Calculated properties

the Al2ThSi2(1 0 0) surface (space group P4/mmm, tetragonal) was studied in PET-MAD, where its machine-learned force field (MLFF) energy of side-by-side H2 dissociation products at MLFF-optimized geometries equals -0.84 eV.